DFT results

Calculations on CCNH_ads on platinum (111) with rev-vdW-DF2 yield a shortest bond from adsorbate C to surface Pt of 1.98 Å, a C-C bond length within the adsorbate of 1.40 Å, a C-N bond length within the adsorbate of 1.24 Å and a N-H bond length within the adsorbate of 1.02 Å.